Computed values

Formula  System  Functional  Remark  O-H stretching frequency in the harmonic approximation [cm-1]  r(O–H) [Å]  Bader atomic charge of H [e]
interstitial H in amorphous In-Hf oxide (In:Hf = 5:1)  charge -1, as a hydroxyl whose O is bonded to In at 2.23 Å, In at 2.23 Å, In at 2.45 Å, with the next O 1.77 Å from H  r2SCAN meta-GGA  a learned potential made the glass; this method's wavenumbers just missed their lab check  3409  0.981  0.59